Relaxed structures from a DFT study of the aqueous equilibrium [Ir(H2O)6]³⁺ + C2H7NO ⇌ [Ir(C2H7NO)(H2O)4]³⁺ + 2 H2O; ligand, in any protonation state: ethanolamine

They can include metastable forms and fragments. Learned potentials proposed many of the starting structures.

A dissolved species (2 C, 17 H, 1 Ir, 1 N and 6 O atoms, charge +3, singlet), relaxed in B3LYP-D4 in a continuum of water:
27
pbc="F F F"
Ir 1.007 -0.108 0.209
N -0.826 -1.01 0.542
C -1.968 -0.824 -0.404
C -2.62 0.543 -0.346
O -1.729 1.57 -0.826
H -1.138 -0.746 1.485
H -0.642 -2.019 0.6
H -1.615 -1.057 -1.418
H -2.738 -1.564 -0.138
H -3.518 0.515 -0.98
H -2.925 0.782 0.687
O 0.324 1.714 0.895
O 1.792 -1.866 -0.544
O 1.496 -0.638 2.148
O 2.912 0.762 -0.015
O 0.513 0.431 -1.722
H 0.093 1.714 1.842
H 2.277 -0.159 2.482
H 1.327 -2.186 -1.341
H 1.212 0.956 -2.153
H 2.891 1.723 -0.173
H -2.237 2.344 -1.115
H -0.504 1.952 0.396
H -0.309 0.99 -1.72
H 1.798 -2.613 0.083
H 3.438 0.381 -0.741
H 1.691 -1.586 2.269

A dissolved species (2 C, 15 H, 1 Ir, 1 N and 5 O atoms, charge +3, singlet), relaxed in B3LYP-D4 in a continuum of water:
24
pbc="F F F"
Ir -0.299 -0.61 -0.019
N -0.117 1.014 1.219
C 0.27 2.205 0.404
C 1.297 1.776 -0.615
O 0.705 0.631 -1.317
H -0.982 1.212 1.735
H 0.602 0.822 1.927
H 0.677 2.993 1.053
H -0.636 2.579 -0.092
H 1.497 2.561 -1.354
H 2.234 1.445 -0.142
O -2.083 0.068 -0.808
O -0.444 -2.261 -1.331
O 1.473 -1.329 0.759
O -1.395 -1.746 1.317
H 1.365 0.188 -1.884
H -2.761 0.278 -0.139
H -1.986 0.87 -1.356
H -0.946 -2.069 -2.143
H 0.416 -2.611 -1.623
H 2.22 -1.288 0.133
H 1.42 -2.255 1.058
H -0.999 -1.809 2.205
H -1.527 -2.664 1.014

A dissolved species (2 C, 17 H, 1 Ir, 1 N and 6 O atoms, charge +3, singlet), relaxed in B3LYP-D4 in a continuum of water:
27
pbc="F F F"
Ir 0.206 0.82 0.526
N -1.137 0.117 -0.884
C -0.78 -0.984 -1.827
C -0.716 -2.357 -1.191
O 0.376 -2.443 -0.252
H -2.002 -0.142 -0.392
H -1.392 0.934 -1.452
H -1.561 -1.018 -2.602
H 0.168 -0.723 -2.316
H -1.66 -2.586 -0.669
H -0.568 -3.096 -1.992
O -1.326 1.877 1.425
O 1.793 -0.193 -0.322
O 1.521 1.566 1.996
O -0.229 -0.774 1.761
O 0.576 2.414 -0.738
H 0.626 -3.371 -0.115
H -1.781 2.517 0.846
H -2.024 1.315 1.812
H 2.617 -0.102 0.188
H 1.582 -1.164 -0.361
H 1.081 2.162 2.63
H 2.272 2.073 1.636
H 0.302 -0.776 2.578
H -0.017 -1.615 1.274
H 0.704 3.26 -0.269
H 1.37 2.29 -1.292

A dissolved species (2 C, 17 H, 1 Ir, 1 N and 6 O atoms, charge +3, singlet), relaxed in B3LYP-D4 in a continuum of water:
27
pbc="F F F"
Ir -0.698 0.66 0.219
N -0.624 -1.314 -0.4
C 0.531 -2.199 -0.068
C 1.802 -1.889 -0.834
O 2.33 -0.598 -0.465
H -0.761 -1.321 -1.419
H -1.468 -1.755 -0.018
H 0.24 -3.23 -0.32
H 0.698 -2.152 1.017
H 2.541 -2.667 -0.594
H 1.613 -1.904 -1.92
O -1.994 0.07 1.72
O 0.563 1.204 -1.319
O 0.888 0.433 1.522
O -0.9 2.663 0.846
O -2.299 0.848 -1.075
H -1.374 3.222 0.204
H 1.146 1.259 1.969
H 0.787 2.153 -1.307
H -3.119 1.155 -0.645
H -1.534 -0.279 2.506
H 3.277 -0.552 -0.675
H -0.054 3.117 1.017
H 1.416 0.702 -1.212
H -2.133 1.464 -1.813
H 1.684 0.111 1.022
H -2.558 0.797 2.043

A dissolved species with 12 outer waters (2 C, 39 H, 1 Ir, 1 N and 17 O atoms, charge +3, singlet), relaxed in B3LYP-D4 in a continuum of water:
60
pbc="F F F"
Ir -0.058 0.544 -0.007
N 0.07 1.691 1.699
C 0.544 3.056 1.342
C 1.598 2.928 0.266
O 1.008 2.121 -0.783
H -0.826 1.744 2.208
H 0.733 1.252 2.35
H 0.952 3.563 2.228
H -0.315 3.628 0.968
H 1.871 3.905 -0.155
H 2.501 2.422 0.645
O -1.725 1.627 -0.585
O -0.166 -0.571 -1.794
O 1.638 -0.487 0.588
O -1.249 -0.933 0.82
H 1.676 1.944 -1.536
H -2.564 1.272 -0.183
H -1.808 1.593 -1.576
H -0.478 0.009 -2.532
H 0.666 -1.038 -2.072
H 2.444 -0.277 0.037
H 1.528 -1.481 0.493
H -1.111 -1.06 1.805
H -1.211 -1.835 0.384
O 1.43 -3.087 0.134
H 0.477 -3.349 0.076
H 1.872 -3.737 0.701
O -1.226 -3.377 -0.182
H -1.812 -3.964 0.365
H -1.508 -3.484 -1.104
O 2.049 -2.038 -2.289
H 2.114 -2.604 -3.073
H 1.905 -2.637 -1.517
O 2.75 1.765 -2.621
H 3.268 1.045 -2.182
H 2.38 1.364 -3.423
O -3.645 0.463 0.841
H -3.073 -0.333 0.839
H -4.528 0.176 0.564
O 1.741 -0.327 3.481
H 1.923 -0.474 2.534
H 0.805 -0.606 3.581
O -2.466 1.337 3.197
H -2.977 1.829 3.857
H -3.088 1.126 2.466
O 0.179 3.518 -3.781
H 0.539 3.576 -4.68
H 0.959 3.445 -3.208
O 3.696 -0.26 -1.119
H 3.32 -1.008 -1.644
H 4.599 -0.513 -0.874
O -2.767 -4.875 1.453
H -2.671 -5.835 1.35
H -3.719 -4.713 1.352
O -1.366 1.357 -3.226
H -2.041 1.224 -3.908
H -0.82 2.135 -3.513
O -1.004 -0.946 3.444
H -1.425 -1.661 3.945
H -1.584 -0.151 3.552

A dissolved species with 12 outer waters (2 C, 41 H, 1 Ir, 1 N and 18 O atoms, charge +3, singlet), relaxed in B3LYP-D4 in a continuum of water:
63
pbc="F F F"
Ir -0.486 -0.207 -0.033
N -1.75 -1.043 -1.462
C -1.297 -2.095 -2.413
C -1.197 -3.472 -1.79
O -0.212 -3.488 -0.752
H -2.585 -1.384 -0.972
H -2.082 -0.252 -2.03
H -2.028 -2.151 -3.234
H -0.335 -1.781 -2.842
H -2.177 -3.771 -1.375
H -0.923 -4.19 -2.578
O -2.198 0.691 0.675
O 1.199 -1.228 -0.698
O 0.684 0.721 1.439
O -0.906 -1.796 1.223
O -0.048 1.343 -1.335
H 0.071 -4.421 -0.558
H -2.558 1.448 0.138
H -2.143 0.983 1.641
H 1.881 -1.312 0.033
H 0.908 -2.165 -0.85
H 0.346 1.612 1.719
H 1.625 0.894 1.134
H -0.253 -1.847 1.986
H -0.737 -2.614 0.686
H -0.228 2.252 -0.961
H 0.916 1.336 -1.619
O -2.226 1.449 -3.116
H -2.255 1.726 -4.045
H -1.297 1.548 -2.827
O 3.17 3.694 -3.231
H 3.047 3.693 -4.194
H 4.098 3.947 -3.104
O -3.164 2.652 -0.876
H -4.096 2.908 -0.817
H -3.017 2.29 -1.785
O 2.896 -1.573 1.326
H 2.265 -1.698 2.074
H 3.42 -2.387 1.276
O 0.863 -1.902 3.182
H 0.534 -1.215 3.817
H 0.863 -2.737 3.674
O 3.176 1.125 0.655
H 3.414 0.194 0.836
H 3.057 1.182 -0.32
O -0.136 3.2 2.162
H -0.332 3.574 1.268
H 0.527 3.778 2.569
O -0.748 3.747 -0.405
H -1.712 3.6 -0.565
H -0.496 4.528 -0.921
O -2.055 1.514 3.159
H -1.45 2.264 2.967
H -1.512 0.918 3.72
O 0.528 -6.023 -0.275
H 0.279 -6.334 0.61
H 1.489 -6.155 -0.32
O 2.496 1.357 -2.026
H 2.776 2.181 -2.502
H 2.752 0.615 -2.594
O -0.278 0.002 4.772
H -0.699 -0.386 5.557
H 0.34 0.662 5.127
